Task: estimate the HSE06 hybrid DFT result for interstitial vanadium diffusion in hexagonal BN (2+ charge state, unpaired electrons: 3) (remark: this method missed its lab check).
Answer: migration barrier (within the (0 0 1) plane) 1.54 eV

Task: estimate the RPA+ on HSE06's orbitals result for interstitial lithium (Li(i)) diffusion in anatase TiO2 (1+ charge state) (remark: this method missed its lab check).
Answer: migration barrier (in all three dimensions) 0.59 eV

Task: estimate the r2SCAN meta-GGA result for Al migration by the vacancy mechanism in GeO2 (rutile, on Ge's site, paired with a vacancy of Ge, charge -5) (remark: The guest and the vacancy have formal charges of one sign, so they may repel, and be kept together only by the definition; this method missed its lab check).
Answer: migration barrier (along [1 -1 0]) 2.67 eV

Q: What does HSE06 hybrid DFT give for interstitial titanium (Ti(i)) diffusion in ordered ferroelectric HfZrO4 in Pc, #7 (2+ charge state, unpaired electrons: 2) (remark: r2SCAN's barrier changed by +0.37 eV from the smaller supercell to the larger, so it may not be converged in the cell's size; If the spin changes on the way, to 0 unpaired electrons, the barrier in r2SCAN could be as low as 2.49 eV; If the spin changes on the way, to 0 unpaired electrons, the barrier in HSE06 could be as low as 2.69 eV)?
A: The migration barrier (along [1 0 0]) is 2.90 eV.

Task: estimate the HSE06 hybrid DFT result for interstitial indium (In(i)) diffusion in zinc-blende ZnS in F-43m, #216 (3+ charge state) (remark: In r2SCAN a form with the displaced host atom further from the guest, or the host further rearranged, lies up to 0.3 eV below the lowest compact form).
Answer: migration barrier (in all three dimensions) 1.60 eV

Task: estimate the HSE06 hybrid DFT result for interstitial chlorine (Cl(i)) diffusion in wurtzite BeO in P6_3mc, #186 (1- charge state).
Answer: migration barrier (in all three dimensions) 2.00 eV

Q: What does RPA+ on r2SCAN's orbitals give for V(O)-mediated F(O) diffusion in corundum Al2O3 (1+ charge state) (remark: At the highest saddle the closed shell isn't the lowest electronic state; this method missed its lab check)?
A: The migration barrier (in all three dimensions) is 4.82 eV.

Task: estimate the r2SCAN meta-GGA result for interstitial platinum (Pt(i)) diffusion in MgO (neutral charge state).
Answer: migration barrier (in all three dimensions) 0.92 eV